First-principles data

Crystal & System & Theory & Remark & ΔE‡_elec(gas) contribution to ΔG‡ (25 °C) [kJ mol⁻¹] & Implicit-solvent correction to the activation free energy at 25 °C [kJ mol⁻¹] & Zero-point component ΔE_ZPE of the Gibbs activation energy at 25 °C [kJ mol⁻¹] & Thermal enthalpy term in the activation free energy at 25 °C [kJ mol⁻¹] & Entropic barrier −TΔS‡ at 25 °C [kJ mol⁻¹] \\
\hline
breaking of the In-O bond by HF(aq) in indium silicate modeled as the cluster In(OH)2(H2O)-OSi(OH)3 & 3 further explicit waters, etchant at 1 mol/L, a path on which the metal first binds the new group & ωB97M-V/SMD//B3LYP-D4 & this method missed its lab check; the metal has fewer neighbors than in many solids, so may react far more easily than its film; the metal may hold too few waters; ωB97M-V's barriers on metals are below measured ones; forms with a further bridge, which can be much lower, were left out & -1.0 & 35.6 & -1.9 & -4.1 & 8.6 \\
aqueous reaction Si(NH2)2(OH)-NHSiH3 + HF + H3O⁺ (Si–N cleavage, silicon nitride cluster model) & 3 further explicit waters, etchant at 1 mol/L, its parts already together, associative path & ωB97M-V/SMD//B3LYP-D4 & this method missed its lab check; probably overstates the barrier, as another protonated group would leave first; ωB97M-V's Si-N barriers are far below those from measured etch rates & 43.9 & -5.0 & -10.2 & -4.4 & 9.3 \\